DFT results

We ran GGA-PBEsol on tetragonal VHfZrNbO8 in No. 82 (remark: doubtful: the cell and its end members may not have kept one structure) and found that its E$_{mix}$ (ref. VHf$_2$NbO$_8$ and VZr$_2$NbO$_8$, both I-4) is 0.003 meV atom⁻¹.